Computed values

- Na32Mn7HfO32 in P1: r2SCAN+U bulk elastic modulus 58 GPa
- PdSe in P42/m, (110) surface: DFT (r2SCAN) surface energy σ 0.7 J/m2
- InAsSe(010) slab in Cmcm: r2SCAN+rVV10 (remark: perhaps lowered by a distortion) surface energy σ 0.2 J/m2
- SnMoO2 in C2/m: HSE06+D3 largest atom-resolved magnetic moment 1.58 μ_B, μ_0M_s 0.00 T, energetic preference for ferromagnetism over the lowest-lying alternative ordering -187 meV per magnetic atom